DFT results

HSE06 + transition-state theory with a kT/h prefactor predicts that a C dangling bond (backed by three Si) near the interface of SiO2 on 4H-SiC(1-100) (0.2 Å into the 4H-SiC from interface 1, total charge 0, reaction: C• + H2 → C-H + H) (remark: one path at one site in one model; this method missed its lab check) has a log10 k_f (k_f in s⁻¹, ZPE-corrected) at 125 °C of 7.6, a log10 k_f (k_f in s⁻¹, ZPE-corrected) at 400 °C of 10.0, a log10 of the ZPE-corrected reverse rate constant in s⁻¹ at 125 °C of 7.4 and a log10 of the ZPE-corrected reverse rate constant in s⁻¹ at 400 °C of 9.9. LC-ωPBE + transition-state theory with a kT/h prefactor predicts that an O₂Si-back-bonded Si dangling bond near the SiO₂/Si(111) interface (1.4 Å into the amorphous SiO2 from interface 1, total charge 0, reaction: Si• + NH3 → Si-NH2 + H) (remark: one path at one site in one model; the released atom ends up bonded, not free; an end point may not be fully relaxed; more than one step, with one saddle converged; not checked against measurements) has a log10 k_f (k_f in s⁻¹, ZPE-corrected) at 125 °C of 10.3 and a log10 k_f (k_f in s⁻¹, ZPE-corrected) at 400 °C of 11.6. HISS + transition-state theory with a kT/h prefactor predicts that a near-interface Si dangling bond backed by three O, SiO₂ on Si₀.₇₅Ge₀.₂₅(001) strained to Si (3.6 Å into the amorphous SiO2 from interface 2, total charge 0, reaction: Si-H + HF → Si-F + H2) (remark: one path at one site in one model; not checked against measurements) has a log10 k_f (k_f in s⁻¹, ZPE-corrected) at 125 °C of -9.1 and a log10 k_f (k_f in s⁻¹, ZPE-corrected) at 400 °C of 0.1. r²SCAN + transition-state theory with a kT/h prefactor predicts that a regular O atom near the interface of amorphous SiO2 on amorphous InGaZnO4 (model 2) (1.8 Å into the amorphous SiO2 from interface 2, total charge +1, reaction: O-H → H on another O, sought towards the channel's middle) (remark: one path at one site in one model; not checked against measurements) has a log10 k_f (k_f in s⁻¹, ZPE-corrected) at 125 °C of 2.9 and a log10 k_f (k_f in s⁻¹, ZPE-corrected) at 400 °C of 7.2.